Calculated properties

Compound; Case; Theory; Remark; Result
gas-phase reaction Ru(EtCp)(dmpd) + Si(NH2)4 → Ru(NHSi(NH2)3)(EtCp) + Hdmpd; "second reactant: a molecular model of an amino group; surface modeled: silicon nitride; Hdmpd: 2,4-dimethyl-1,3-pentadiene, dmpd: 2,4-dimethylpentadienyl"; ωB97X-D3(BJ); the new group bends back onto the metal, which a surface may not allow; "Ru–N internuclear separation for the new bond in the first-listed product 1.97 Å; Ru-N Mayer BO (bond formed, product 1) 0.65; Hirshfeld atomic charge of ruthenium in product 1 0.30 e"
the transition state of the gas-phase reaction Ru(cyclo[CHCHCHCHN])(EtCp) + Si(NH2)4 → Ru(NHSi(NH2)3)(EtCp) + cyclo[CHCHCHCHNH]; "singlet path; second reactant: a molecular model of an amino group; surface modeled: silicon nitride"; ωB97X-D3(BJ); another of the model's groups binds in the highest saddle, which may lie too low; "Ru···N separation in the bond undergoing cleavage 2.32 Å; Mayer bond order of the scissile ruthenium–nitrogen bond 0.28; H···N separation in the bond undergoing cleavage 1.37 Å; Mayer bond order of the scissile hydrogen–nitrogen bond 0.37; length of the developing ruthenium–nitrogen bond 2.19 Å; Mayer bond index for the forming Ru-N bond 0.43"
gaseous Ru(N2); name: (dinitrogen)ruthenium; ωB97X-D3(BJ); -; center-to-ligand Ru-N separation 1.875 Å
gaseous Ru(NH2)2⁺; doublet, cation of: diamidoruthenium; ωB97X-D3(BJ); -; "center-to-ligand Ru-N separation 1.808 Å; N–Ru–N valence angle 114 degrees"
product complex of the gas-phase ligand exchange Ru(Me-amd)2(CO)2 + Al(CH3)3 → Ru(Me-amd)(CH3)(CO)2 + Al(Me-amd)(CH3)2; "singlet; Me-amd: N,N'-dimethylacetamidinate"; ωB97X-D3(BJ); -; "Ru-N internuclear distance for the bond broken in going from reactants to products 2.21 Å; bond order (Mayer) of the Ru–N bond broken on going from reactants to products 0.57; Al-C internuclear distance for the bond broken in going from reactants to products 3.86 Å; bond order (Mayer) of the Al–C bond broken on going from reactants to products 0.00; Ru–C distance (bond formed in the reaction) 2.10 Å; Mayer bond order of the Ru–C bond formed in the reaction 1.04"
gaseous Ru(iPr-fmd)3; iPr-fmd: N,N'-diisopropylformamidinato; PBE0-D3(BJ); -; "R(Ru-N), central atom-ligand 2.084 Å; IAO atomic charge at the Ru center 1.01 e; QTAIM atomic charge q(Ru) at the central atom 1.41 e"
the gas-phase silylation Ru(Me-amd)2(CO)2 + Si2H6 → Ru(Me-amd)(SiH3)(CO)2 + SiH3N(C(CH3)(NCH3))(CH3); Me-amd: N,N'-dimethylacetamidinate; ωB97X-D3(BJ); -; "r(Ru–N) of the reacting bond in the first reactant 2.09 Å; MBO of the reacting Ru–N bond in reactant 1 1.02; net charge on the Ru atom in reactant 1 by Hirshfeld partitioning 0.42 e; length of the Si-Si bond of the second reactant that undergoes reaction 2.33 Å; MBO of the reacting Si–Si bond in reactant 2 0.95; partial atomic charge (Hirshfeld) on the reacting silicon of the second reactant 0.2 e"
product complex of the gas-phase oxygen transfer Ru(C6H6) + N2O → RuO(C6H6) + N2; triplet state; ωB97X-D3(BJ); -; "ruthenium–nitrogen interatomic distance for the additional bond joining the reactants 2.06 Å; bond order (Mayer) of the additional Ru···N bonding interaction between the reactants 0.39; sum of Hirshfeld charges on the atoms of the first reactant 0.36 e; integrated spin density on the atoms of reactant 1 1.11"
gas-phase reaction Ru(cyclo[CHCHCHCHN])(EtCp) + SiF(OSiH3)3 → Ru(EtCp)F + Si(OSiH3)3(cyclo[NCHCHCHCH]); "second reactant: a molecular model of a fluoride; surface modeled: silica"; ωB97X-D3(BJ); -; "r(Ru–N) of the reacting bond in the first reactant 2.18 Å; MBO of the reacting Ru–N bond in reactant 1 0.42; net charge on the Ru atom in reactant 1 by Hirshfeld partitioning 0.31 e; reacting Si-F bond distance in reactant 2 1.58 Å; Mayer bond order of the reacting Si-F bond in the second reactant 1.22; partial atomic charge (Hirshfeld) on the reacting silicon of the second reactant 0.63 e"
gaseous Ru(NH2)⁻; triplet, anion of: amidoruthenium; ωB97X-D3(BJ); a ground state's spin is unsure; Ru–N separation 1.953 Å
transition state of the gas-phase ligand exchange Ru(Me-amd)2(CO)2 + BH3 → RuH(Me-amd)(CO)2 + BH2N(C(CH3)(NCH3))(CH3); "singlet path, step 1 of 2; Me-amd: N,N'-dimethylacetamidinate"; ωB97X-D3(BJ); -; "Ru-N internuclear distance for the bond broken in going from reactants to products 2.08 Å; bond order (Mayer) of the Ru–N bond broken on going from reactants to products 0.66; B-H internuclear distance for the bond broken in going from reactants to products 1.23 Å; bond order (Mayer) of the B–H bond broken on going from reactants to products 0.92; Ru–H distance (bond formed in the reaction) 2.55 Å; Mayer bond order of the Ru–H bond formed in the reaction 0.04"